Simulation summary

Crystal  System  Functional  Remark  Result
amorphous indium gallium oxide with an atomic In:Ga ratio of 1:1  In atom (bonded to 6 O at 2.10 to 2.27 Å), defect-free, quenched sample 6  LAK on r2SCAN geometries  such values missed their lab check, which had only other elements; a learned potential made the glass  ¹¹⁵In NQCC (C_Q) 152 MHz
monoclinic HfO2  nearest-neighbor Ca_Hf–S_O pair, charge +4, at a 3-fold site of O, C1 symmetry, local vibrational mode: the 3rd highest of 3  RPBE at r2SCAN's lattice  its lab check passed, but had no case like this; the structure may be metastable in r2SCAN; may lie within the host's longitudinal optical band  ω_harm 798 cm-1
amorphous InGaZnO4  Ga atom (bonded to 5 O; 3.53 Å from the defect) at an O vacancy with one H 4.1 Å away (charge -1; as H on metal; the missing O was bonded to 2 Ga and 1 Zn; the metals nearest to the vacant site are In at 2.0 Å, In at 2.1 Å, In at 2.4 Å, Ga at 2.8 Å and Ga at 3.5 Å)  r²SCAN  not checked against measurements; a learned potential made the glass; it may ionize in a larger cell; metals trap two of the electrons, and in HSE06 such forms are almost never as stable as charge +1; without the cell's charged background, about 0.2 eV higher per unit of positive charge; with the core hole its sign may differ  initial-state Ga 1s core-level binding energy shift relative to the Ga average in the defect-free film 0.28 eV; initial-state Ga 1s core-level shift (CLS) from the same atom's binding energy in the pristine structure 0.08 eV
single Sc_Si substitution 5.1 Å below the Si-terminated (021) surface of C49-TiSi2  axes a < c < b  rev-vdW-DF2  the real surface would probably be partly covered by its own adatoms  Sc height above the topmost atoms of the clean surface -5.02 Å; off-site displacement of Sc 0.07 Å; Sc–Si NN distance 2.63 Å; Sc–Ti NN distance 2.76 Å; Sc Bader charge 1.22 e; max. host atom displacement 0.17 Å
Ge dangling bond bonded to two Si atoms and one Ge atom near the interface between SiO2 and fully relaxed Si0.25Ge0.75(001)  1.4 Å into the Si0.25Ge0.75 from interface 1, total charge 0, reaction: Ge• + HCl → Ge-Cl + H  RPBE  one path at one site in one model; not checked against measurements  ΔE of reaction, isolated reactants to isolated products 2.24 eV
SiO2-covered Si(110)  O atom (bonded to 2 Si at 1.64 to 1.67 Å with an angle of 141°; 2.6 Å from the defect's centre; 0.4 Å into the Si from the interface) at a Si vacancy (charge -1; spin moment 1 μB; 2.9 Å into the Si from the interface) in a stack  PBEsol ΔSCF on HSE06 geometries  atoms' shifts narrowly missed their lab check; one small model of the interface  O 1s initial-state shift referenced to the same atom without the defect 0.02 eV; O 1s ΔBE, final-state part (with defect minus without, same atom) -0.25 eV
Si3H8* → SiH3SiHSiH3* + H* step on Ni/Si-terminated NiSi(111) carrying 1.9 preadsorbed acetylacetonate (acac) ligands per nm²  1.54 nm² cell, acac: acetylacetonate  optB88-vdW//rev-vdW-DF2  not checked against measurements; an adsorbed state may be short-lived  ΔE_rxn (species adsorbed separately) -1.05 eV
CH3NC(CH3)(O)NCH3* → Me-amd* + O* on the Co(0001) surface  Me-amd: N,N'-dimethylacetamidinate  rev-vdW-DF2  not checked against measurements  ΔE_rxn (species adsorbed separately) -1.27 eV